crystal & system & method & remark & result \\
\hline
an O vacancy with added NH near the interface of amorphous SiO2 on amorphous InGaZnO4 (model 2) & 2.3 Å into the amorphous InGaZnO4 from interface 1 & DFT-HSE06 & one site in one model; the defect moves or rebonds away from this site; an unsure charge correction; a lower structure may be missing; the passivant doesn't stay bonded at the defect; includes a wider rearrangement of the stack; not checked against measurements & passivation reaction energy (exothermic negative), chemical potentials from N$_{2}$ and H$_{2}$ molecules, Fermi level at midgap of amorphous InGaZnO$_{4}$ 1.16 eV; passivation energy, NH$_{3}$ in and H$_{2}$ out, exothermic < 0, Fermi level at amorphous InGaZnO$_{4}$ mid-gap 2.27 eV \\
Ga dangling bond with three N back-bonds and added NH$_{2}$ near the Si$_{3}$N$_{4}$ interface on the polar faces of GaN & depth 0.6 Å in the GaN, Ga-polar (0001) face against Si$_{3}$N$_{4}$, interface 1 & DFT-r2SCAN & one site in one model; the site was built around H, so may be tight; a lower structure may be missing; the passivant also bonds to other atoms; its depth differs with its charge; not checked against measurements & passivation reaction energy (negative if exothermic) exchanging atoms with N$_{2}$ molecules and H$_{2}$ molecules at a Fermi level at mid-gap of GaN -2.32 eV; energy of passivation by NH$_{3}$ with release of 1/2 H$_{2}$ (exothermic if negative), Fermi level at mid-gap of GaN -1.34 eV \\
O vacancy with added NH near the interface of Al2O3 on cation-terminated In0.5Ga0.5As(001) & 0.1 Å into the In$_{0.5}$Ga$_{0.5}$As from interface 1, its upper cation-terminated (001) face against Al$_{2}$O$_{3}$ & HISS & one site in one model; includes a wider rearrangement of the stack; not checked against measurements & passivation reaction energy (negative if exothermic) exchanging atoms with N$_{2}$ molecules and H$_{2}$ molecules at a Fermi level at mid-gap of In$_{0.5}$Ga$_{0.5}$As -0.92 eV; passivation reaction energy (negative if exothermic) from NH3, releasing H2 (Fermi level at mid-gap of In0.5Ga0.5As) 0.30 eV \\
O vacancy with added NH near the interface of SiO2 on Si(001) (model 2) & 5.2 Å into the a-SiO$_{2}$ from interface 1 & HISS & one site in one model; not checked against measurements & passivation ΔE referenced to molecular N$_{2}$ and H$_{2}$, midgap Fermi level of Si, negative if exothermic -3.69 eV; passivation energy using NH$_{3}$, liberating H$_{2}$, negative when exothermic, with E$_{F}$ at gap centre of Si -2.47 eV \\